DFT results

non-crystalline In-Ga oxide of metal composition In:Ga = 2:1, H atom (of a hydroxyl; nearest O at 0.989 and 1.67 Å; its O has In at 2.22 Å (which has 6 O), In at 2.24 Å (5 O), In at 2.41 Å (4 O)) at interstitial H (charge -1; as a hydroxyl; nearest metals Ga at 2.4 Å, In at 2.5 Å, In at 2.6 Å, In at 2.6 Å and In at 2.9 Å) | r²SCAN (remark: such values missed their lab check, which had only other elements; a learned potential made the glass; it may ionize in a larger cell; metals trap two of the electrons, and in HSE06 such forms are almost never as stable as charge +1) | ²H quadrupole coupling constant C_Q: 0.216 MHz | EFG tensor asymmetry: 0.03
silicon diffusion along the coincidence-site-lattice interface between aluminum (111) and titanium-terminated TiN(111), matched at 13:12 surface cells, rotated by 16.1°, TiN strained by -1.7% and -1.7% | RPBE (remark: the same calculation in r2SCAN missed its lab check; an idealized interface) | substitutional Si energy relative to the most stable Si site there: 0.00 eV | energy of the Si–vacancy complex on Al sites above the most stable Si configuration there: 0.51 eV | energy of interstitial or interstitialcy Si above the most favourable Si configuration there: 1.16 eV
a 5-atom Re cluster on Pt(111), lowest form found, unreacted with the surface | RPBE (remark: the same calculation in r2SCAN+rVV10 missed its lab check) | energy per atom to break the cluster up completely into isolated adatoms on the surface: 1.10 eV | energy cost of splitting off one atom as an isolated adatom: 1.73 eV | formation energy per metal atom (reference: bulk metal): 1.42 eV | binding energy per atom relative to free atoms (positive = bound): 5.62 eV | energy required to break up into separate 3- and 2-atom clusters on the surface: 2.43 eV
diamond cubic Si (Fd-3m), Au on Si's site next to S on Si's site, net spin 1 μB at charge 0 and 0 μB at charge -1 | HSE (remark: such values missed their lab check) | structural relaxation energy of the q = 0 state from the atomic positions of the q = -1 state: 0.15 eV | Huang–Rhys factor on the q = 0 potential energy surface, starting from the q = -1 structure: 9.3 | effective phonon energy at charge 0, 0/-1 configuration coordinate: 16 meV | structural relaxation energy of the q = -1 state from the atomic positions of the q = 0 state: 0.13 eV | Huang–Rhys factor on the q = -1 potential energy surface, starting from the q = 0 structure: 8.7 | effective phonon energy at charge -1, 0/-1 configuration coordinate: 15 meV